Computed values

| crystal | system | theory | remark | isotropic part of the ²⁵Mg hyperfine tensor [MHz] | b(²⁵Mg) = (A∥ − a)/2 [MHz] |
|---|---|---|---|---|---|
| B1 magnesium oxide | complex formed by N replacing O and Al replacing Mg, charge +1, spin 1/2, about C2v symmetry, nucleus: Mg with 5 O at 2.10 to 2.11 Å and 1 N at 2.24 Å, 2.24 Å from the atom with the most spin | DD-PBE0 on HSE06 geometries | the isotropic part lacks core polarization | 2.27 | -0.17 |